Simulation summary

Q: What does SevenNet-0 (machine-learned potential) give for Mo3CrN4 (space group P2/m)?
A: The bulk modulus is 345 GPa.

Task: estimate the MACE-MPA-0 (machine-learned potential) result for Hf2NbNiSi4 (space group Pm).
Answer: bulk modulus 164 GPa

Q: What does r2SCAN+rVV10 give for BaPbO2 (space group R-3m)?
A: The bulk modulus is 45 GPa.

Task: estimate the PBE+D4 result for disodium telluride (Na2Te) (space group P63/mmc).
Answer: bulk modulus 23 GPa

Q: What does PBE give for zirconium(III) nitride (ZrN) (space group Fm-3m) (on the lattice of TiN)?
A: The bulk modulus is 619 GPa.
As measured, unstrained ZrN (cubic rocksalt, Fm-3m) has a bulk modulus of 249 GPa.

Task: estimate the MACE-MPA-0 (machine-learned potential) result for Pb6SSe3Te2 (space group P3m1).
Answer: bulk modulus 42 GPa

Q: What does GFN1-xTB (tight binding) give for VMo3S6Se2 (space group Pm) (remark: doubtful: it relaxed to a cell whose proportions differ from the given one's by over 8%)?
A: The bulk modulus is 48 GPa.

Q: What does PET-OMAD-S+D3(BJ) (machine-learned potential) give for ordered InSe0.25S0.75 (space group P3m1)?
A: The bulk modulus is 38 GPa.